the intermediate in the aqueous cleavage of the Ge-F bond of Ge(OH)3-F by OH⁻, 3 further explicit waters, etchant at 1 mol/L, associative path; at this point: adduct by ωB97M-V/SMD//B3LYP-D4 → Ge-F Wiberg bond order (bond to the leaving group) 0.45, intrinsic atomic orbital charge on the central Ge 1.75 e, intrinsic atomic orbital charge on the leaving F -0.67 e
first transition state in the aqueous cleavage of the Ge-F bond of [GeF5-F]²⁻ by water, 3 further explicit waters, in pure water, dissociative path; at this point: Ge-F breaks by ωB97M-V/SMD//B3LYP-D4 (remark: continuum solvation is poor at so high a charge) → Ge-F Wiberg bond order (bond to the leaving group) 0.04, intrinsic atomic orbital charge on the central Ge 1.95 e, intrinsic atomic orbital charge on the leaving F -0.69 e
second transition state in the aqueous cleavage of the Ge-F bond of [GeF4-F]⁻ by acid hydrolysis with H3O⁺, 3 further explicit waters, etchant at 1 mol/L, associative path; at this point: Ge-F breaks and 2 H transfers by ωB97M-V/SMD//B3LYP-D4 → Ge-F Wiberg bond order (bond to the leaving group) 0.09, intrinsic atomic orbital charge on the central Ge 1.90 e, intrinsic atomic orbital charge on the leaving F -0.53 e